Calculated properties

A Co-on-Ge substitution in argutite (GeO2) (charge 0, spin 1/2, about D2h symmetry, nucleus: Co with 6 O at 1.87 Å, part of the defect and with the most spin) was studied in PBEsol on HSE06 geometries, where its Voronoi atomic spin population ρ equals 0.685 electrons.

Within PBEsol on HSE06 geometries, a Zn-on-Y substitution in cubic Y2O3 [Ia-3, No. 206] (charge +2, spin 3/2, on the Y site with 6 O at a mean 2.28 Å, about C3 symmetry, nucleus: Y with 6 O at 2.20 to 2.39 Å, 2.39 Å from the atom with the most spin, mean of 3 alike) (remark: a lower, rearranged state exists; the ground state is unsure) is found to have a Voronoi atomic spin population ρ of -0.005 electrons.

An Y-on-Hf substitution neighboring a W-on-Hf substitution in monoclinic HfO2 (charge -1, spin 1, about C1 symmetry, nucleus: Hf with 7 O at 2.04 to 2.24 Å, 3.4 Å from the atom with the most spin) was studied in r2SCAN on HSE06 geometries, where its Voronoi atomic spin population ρ equals 0.008 electrons.

A Ru-on-Ti substitution in rutile TiO2 [P4_2/mnm, No. 136] (charge 0, spin 1, about D2h symmetry, nucleus: Ru with 6 O at 1.94 to 2.00 Å, part of the defect and with the most spin) was studied in r2SCAN on HSE06 geometries, where its Voronoi atomic spin population ρ equals 1.429 electrons.

Within HSE06 hybrid DFT, a Ni-on-Zr substitution in m-ZrO2 (charge 0, spin 1, about C1 symmetry, nucleus: Zr with 7 O at 2.05 to 2.28 Å, 3.87 Å from the atom with the most spin) (remark: a lower, rearranged state exists) is found to have a Voronoi atomic spin population ρ of -0.011 electrons, a s-orbital spin population in the atom's PAW sphere of -0.002 electrons, a N_p↑ − N_p↓ in the atom's PAW sphere of -0.001 electrons and a d-orbital spin population in the atom's PAW sphere of -0.008 electrons.

Within r2SCAN on HSE06 geometries, a La-on-Hf substitution neighboring a C-on-O substitution in ordered Hf0.5Zr0.5O2 [Pc, No. 7] (polar orthorhombic phase, Hf and Zr in alternate (001) planes, charge 0, spin 1/2, on the O site with 2 Hf and 2 Zr at a mean 2.19 Å, about C1 symmetry, nucleus: Hf with 6 O at 2.00 to 2.30 Å and 1 C at 2.17 Å, 2.17 Å from the atom with the most spin) (remark: this charge is never the stable one) is found to have a Voronoi atomic spin population ρ of 0.019 electrons.

Interstitial Li neighboring Au on a lattice site in Si (charge +1, spin 3/2, about C3v symmetry, nucleus: Si with 3 Si at 2.35 to 2.38 Å, 1 Au at 2.47 Å and 1 Li at 2.77 Å, 2.47 Å from the atom with the most spin, mean of 3 alike) was studied in PBEsol on HSE06 geometries (remark: the ground state is unsure), where its Voronoi atomic spin population ρ equals 0.214 electrons.

A Si interstitial in 4H-SiC (4H polytype, charge +1, spin 1/2, about C1 symmetry, nucleus: Si with 3 C at 1.84 to 1.86 Å and 6 Si at 2.31 to 2.36 Å, part of the defect, 2.36 Å from the atom with the most spin) was studied in HSE06 hybrid DFT (remark: this charge is never the stable one; probably depends on the cell's size; sensitive to the k-mesh), where its Voronoi atomic spin population ρ equals 0.040 electrons, its s-orbital spin population in the atom's PAW sphere equals 0.002 electrons, its N_p↑ − N_p↓ in the atom's PAW sphere equals 0.010 electrons and its d-orbital spin population in the atom's PAW sphere equals 0.009 electrons.

Se on a lattice site in cubic diamond (C) (charge -1, spin 1/2, about Cs symmetry, nucleus: Se with 4 C at 1.84 to 1.87 Å, part of the defect and with the most spin) was studied in HSE06 hybrid DFT (remark: this charge is never the stable one; probably depends on the cell's size), where its Voronoi atomic spin population ρ equals 0.211 electrons, its s-orbital spin population in the atom's PAW sphere equals 0.003 electrons, its N_p↑ − N_p↓ in the atom's PAW sphere equals 0.122 electrons and its d-orbital spin population in the atom's PAW sphere equals 0.052 electrons.

Within r2SCAN on HSE06 geometries, Ag on Ge's site in diamond-cubic Ge [Fd-3m] (at the measured lattice, charge -2, spin 1/2, about Cs symmetry, nucleus: Ge with 3 Ge at 2.43 to 2.45 Å and 1 Ag at 2.48 Å, with the most spin) (remark: probably depends on the cell's size; sensitive to the k-mesh) is found to have a Voronoi atomic spin population ρ of 0.211 electrons.

Cd on Sn's site in rutile SnO2 [P42/mnm] (charge 0, spin 1, about D2h symmetry, nucleus: Sn with 6 O at 2.06 to 2.07 Å, 4.21 Å from the atom with the most spin, mean of 8 alike) was studied in r2SCAN on HSE06 geometries, where its Voronoi atomic spin population ρ equals 0.000 electrons.

A F-on-O substitution neighboring a F-on-O substitution in theta-Al2O3 (charge -1, spin 1/2, on the O site with 3 Al at a mean 1.83 Å and the O site with 3 Al at a mean 1.79 Å, about C1 symmetry, nucleus: Al with 2 O at 1.83 to 1.87 Å, 1 F at 1.98 Å and 1 Al at 2.46 Å, with the most spin) was studied in r2SCAN on HSE06 geometries, where its Voronoi atomic spin population ρ equals 0.271 electrons.

Ge on La's site next to interstitial O in hexagonal La2O3 [P-3m1] (charge +2, spin 1/2, about C1 symmetry, nucleus: La with 7 O at 2.31 to 2.72 Å, 3.64 Å from the atom with the most spin) was studied in DD-PBE0 on HSE06 geometries, where its Voronoi atomic spin population ρ equals 0.005 electrons.

Within r2SCAN on HSE06 geometries, an Ag-on-Si substitution in beta-Si3N4 (charge +1, spin 2, about Cs symmetry, nucleus: Si with 4 N at 1.71 to 1.76 Å, 1.76 Å from the atom with the most spin, the higher in axial coupling's size of 2 such) (remark: the ground state is unsure) is found to have a Voronoi atomic spin population ρ of 0.004 electrons.

Interstitial H neighboring an In vacancy in InP (charge -1, spin 1/2, about Cs symmetry, nucleus: P with 4 In at 2.56 to 2.57 Å, 4.06 Å from the atom with the most spin, mean of 2 alike) was studied in HSE06 hybrid DFT, where its Voronoi atomic spin population ρ equals 0.042 electrons, its s-orbital spin population in the atom's PAW sphere equals 0.002 electrons and its N_p↑ − N_p↓ in the atom's PAW sphere equals 0.024 electrons.

A Ti-on-Hf substitution neighboring Si on the Hf site in HfSiO4 [I4_1/amd, No. 141] (charge +1, spin 1/2, about C1 symmetry, nucleus: Ti with 7 O at 1.88 to 2.17 Å, part of the defect, 5.41 Å from the atom with the most spin) was studied in r2SCAN on HSE06 geometries, where its Voronoi atomic spin population ρ equals -0.001 electrons.